Calculated properties

Tm2BeB3C2 [Amm2, orthorhombic] by r2SCAN (remark: 4f moments left out) => net moment 0.0 μB/atom
Ba2HgF6 [P21/c, monoclinic] by r2SCAN => net moment 0.0 μB/atom
Mn3GeAs4 [I-42m], (001) surface by r2SCAN => work function 5.2 eV
Fe4CoGa2 [R-3m, rhombohedral], (11-20) slab by r2SCAN => work function 4.7 eV
FeAs2 [Pnnm], (101) surface, no spin by r2SCAN => surface energy 1.4 J/m2
Sr2PbTiO6 [P21/c, monoclinic], (010) slab by r2SCAN => surface energy 1.0 J/m2
Zr3OS5 [Cm] by HSE06 with spin-orbit coupling where it matters, at 300 K => density-of-states mass of the electrons in HSE06 1.39 mₑ
SnF3 [R-3, rhombohedral] by a fit to the RPA's screening (on r²SCAN's bands) => inverse range of the screening 1.29 Å⁻¹